- Au2B2S2TeSe (C2, No. 5): rev-vdW-DF2 (remark: doubtful: the gap is so narrow that the bands may be inverted) hole effective mass mh* harmonically averaged over directions 0.498 m₀
- 8H-silicon carbide (P6_3mc, No. 186), biaxially strained by -1.6% in the (11-20) plane: TASK effective mass of electrons 0.35 m₀ [expt.: unstrained SiC (phase not stated): electron mass 0.6 m_e]